DFT results

With r2SCAN, we obtain for Be2Si9S20 (space group I-42m, tetragonal) (temperature: 300) a lattice contribution to the thermal conductivity at 300 K (directional average, single isotope per element, r2SCAN + BTE) of 3.87 W m⁻¹ K⁻¹, a Γ_4ph/Γ_total of heat-carrying phonons at 300 K (r2SCAN, BTE) of 14.5 % and a mean free path above which phonons carry half of the heat at 300 K (Boltzmann transport, r²SCAN) of 22.5 nm. With r2SCAN, we obtain for Na5Sc3Se4 (space group P-3m1, trigonal) a magnetic moment of 0.00 μ_B/atom. Calculations on beta-PrIr2Si2(100) with r2SCAN yield a work function of 4.11 eV. Calculations on Ru2AlSi (space group Fm-3m, cubic) with r2SCAN yield a K_0 of 259 GPa. Calculations on Be3SiAs2Te2 (space group P-4m2) with r2SCAN+rVV10 yield a theoretical density of 4.67 g/cm3, a decomposition energy ΔE_d (compound minus competing phases) of 18 meV/atom and an atomisation energy per atom of 3.81 eV/atom. Calculations on Zn2SiO4 phase IV with HSE06 yield a formation energy per atom of -2.13 eV/atom. In experiments on Zn2SiO4 (phenakite type, R-3), the formation enthalpy is -1636.8 kJ/mol, or -2.4235 eV/atom. With r2SCAN+rVV10, we obtain for CsTaI6(20-3) (space group C2/c, monoclinic) an E_surf of 0.19 J m⁻². With r2SCAN, quasi-harmonic to first order, we obtain for hexagonal RhB an average linear CTE at 300 K (r2SCAN) of 7.9 10⁻⁶/K, an average linear thermal expansion coefficient from 300 to 1000 K calculated with r2SCAN of 9.3 10⁻⁶/K, a mode-averaged Grüneisen parameter at 300 K calculated with the r²SCAN functional of 2.06 and a thermal pressure coefficient αK_T at 300 K calculated with r²SCAN of 6.75 MPa/K.